We ran LAK on r²SCAN geometries on an O atom (bonded to 1 In, 1 Ga and 2 Zn; 3.37 Å from the defect) at an O vacancy (charge 0; the missing O was bonded to 1 Ga and 3 Zn; nearest metals Zn at 1.5 Å, Ga at 1.5 Å, Zn at 2.0 Å, Zn at 2.3 Å and Zn at 3.4 Å) in amorphous In-Ga-Zn oxide (In:Ga:Zn = 1:3:6) (remark: such values missed their lab check; a learned potential made the glass) and found that its ¹⁷O NMR quadrupolar coupling parameter C_Q is -2.95 MHz.
When an O atom (bonded to 1 Ga and 2 Zn at 1.80 to 1.94 Å) (the lower in coupling of 2 such) in amorphous In-Ga-Zn-O (In:Ga:Zn = 1:3:2) (defect-free, melt-quenched sample 4) is calculated with HSE06 on r²SCAN geometries (remark: such values missed their lab check; a learned potential made the glass), the ¹⁷O NMR quadrupolar coupling parameter C_Q is 5.27 MHz.
We ran HSE06 on r²SCAN geometries on an O atom (bonded to 2 In and 2 Zn; 3.20 Å from the defect) at interstitial H (charge -1; as a hydroxyl; nearest metals Zn at 2.5 Å, Ga at 2.6 Å, Zn at 2.6 Å, Ga at 2.8 Å and In at 2.8 Å) in non-crystalline InGaZnO4 formed by cooling at 270 kelvin per picosecond (remark: such values missed their lab check; a learned potential made the glass; it may ionize in a larger cell; metals trap two of the electrons, and in HSE06 such forms are almost never as stable as charge +1; the sign means little, as η is near 1) and found that its ¹⁷O NMR quadrupolar coupling parameter C_Q is 2.16 MHz.
When an O atom (bonded to 2 In and 2 Ga; 2.69 Å from the defect) at interstitial H (charge -1; as H on metal; nearest metals Ga at 1.7 Å, In at 2.3 Å, Ga at 2.5 Å, In at 2.8 Å and In at 3.1 Å) in non-crystalline In-Ga oxide of metal composition In:Ga = 1:5 is calculated with HSE06 on r²SCAN geometries (remark: such values missed their lab check; a learned potential made the glass; usually not the lowest form at this charge), the ¹⁷O NMR quadrupolar coupling parameter C_Q is 3.67 MHz.